Simulation summary

formula & space group & system & method & volumetric strain [%] \\
\hline
GaBAs$_2$ & P$\bar{4}$m2, tetragonal & at 3 GPa & r2SCAN meta-GGA & -2.832 \\
Ti$_2$YN$_3$ & I4/mmm, tetragonal & at 6 GPa & r2SCAN meta-GGA & -2.562 \\
Ga$_2$In$_2$AsP$_3$ & R3m, rhombohedral & at 1 GPa & r2SCAN meta-GGA & -1.446 \\
Pt$_{10}$RhIr & I4/mmm, tetragonal & at 4.5 GPa & r2SCAN meta-GGA & -1.536 \\
double perovskite La$_2$MgGeO$_6$ & - & at 15 GPa & HSE06 hybrid DFT & -7.312 \\
ZrSSe & P3m1, trigonal & at 4.5 GPa & r²SCAN+D3(BJ) & -9.249 \\
Zn$_4$SSe$_3$ & P3m1, trigonal & at 3 GPa & HSE06 hybrid DFT & -4.149 \\
Cu$_3$Rh$_2$ & I4/mmm, tetragonal & at 8 GPa & r2SCAN meta-GGA & -3.709 \\
tin diselenide (SnSe$_2$) & R$\bar{3}$m, rhombohedral & at 6 GPa & r²SCAN+rVV10 & -12.68 \\
Mg$_4$PbSeTe$_4$ & I4/mmm, tetragonal & at 6 GPa & r2SCAN meta-GGA & -9.308 \\
AlGaPSb & P$\bar{4}$m2, tetragonal & at 1.5 GPa & r2SCAN meta-GGA & -2.070 \\
RhMoZrHf & P4mm, tetragonal & at 6 GPa & r2SCAN meta-GGA & -3.210 \\
Cd$_4$SSe$_2$Te & P$\bar{4}$m2, tetragonal & at 6 GPa & HSE06 hybrid DFT & -9.328 \\
GaGe$_2$Sb & I$\bar{4}$2d, tetragonal & at 3 GPa & r2SCAN meta-GGA & -4.565 \\
AlGa$_2$NAs$_2$ & I$\bar{4}$m2, tetragonal & at 2.5 GPa & r2SCAN meta-GGA & -2.446 \\
Ga$_5$In$_3$Se$_5$S$_3$ & P3m1, trigonal & at 1 GPa & r²SCAN+D3(BJ) & -3.181 \\